{"compound": "amorphous SiO2 with 4.1 OH/nm²", "system": "reaction Mo(CO)6 → Mo(CO)5* + CO at a full inhibitor layer of 1,2,4-triazole (bound by triazole + OH* → C2H2N3* + H2O; 3.4 per nm²), 1.45 nm² cell", "method": "ωB97M-V//r²SCAN+rVV10", "remark": "not checked against measurements; one patch of a glass that a learned potential made; the slab has a lower form", "ΔE‡ relative to the separated reactants [eV]": 0.99, "barrier height measured from the adsorbed state [eV]": 1.64, "increase in TS energy caused by the inhibitor, relative to the uninhibited surface, each at its best site [eV]": 0.78, "energy of the adsorbed products relative to the separated reactants [eV]": 0.78, "ΔE, separated reactants → separated products [eV]": 0.95}
{"compound": "amorphous Si3N4 with 4.3 NH2 and 4.3 NH per nm²", "system": "reaction [C2H3O2]* + WF6 → F* + [C2H3O2]WF5 at a full inhibitor layer of acetic acid (bound by AcOH + NH2* → C2H3O2* + NH3; 4.3 per nm²), less one molecule per cell,, 1.16 nm² cell", "method": "rev-vdW-DF2//r²SCAN+rVV10", "remark": "not checked against measurements; a higher saddle may lie on the way; an unconfirmed saddle; its edge-sharing tetrahedra may be unusually reactive; one patch of a glass that a learned potential made; the slab has a lower form", "ΔE‡ relative to the separated reactants [eV]": 1.05, "barrier height measured from the adsorbed state [eV]": 1.53}